DFT results

Task: estimate the HISS result for the (11-20) surface of BaNi3 [R-3m] (4.1 Å film).
Answer: mean density of states in a window of roughly ±0.2 eV centred on EF 0.316 states/eV per atom, spin polarisation in the vicinity of the Fermi level 1.75 % and largest local magnetic moment (spin contribution) 1.019 μB

Q: What does PBEsol give for a (010) slab of Al5Fe6Mn [Cmmm] (6.0-Å-thick slab)?
A: The E_surf is 2.35 J/m2.